DFT results

## SiO2 on Si(001), O atom (bonded to 2 Si at 1.61 to 1.62 Å with an angle of 138°; 3.8 Å from the defect's centre; 0.3 Å into the Si from the interface) at C on Si's site with added H (charge 0; spin moment 1 μB; 3.7 Å into the Si from the interface) in a stack
HSE06 ΔSCF results
remark: atoms' shifts narrowly missed their lab check; one small model of the interface; the mean of any spin-split line
O 1s BE shift vs. the same atom without the defect: -0.02 eV

## Re at the Σ5 (210)[001] symmetric tilt grain boundary in fcc Cu, substituting on the most open Cu site, one solute atom per 0.86 nm²
DFT-r2SCAN results
remark: this method missed its lab check
energy change on moving the solute from a substitutional site in bulk Cu to the segregation site: -0.15 eV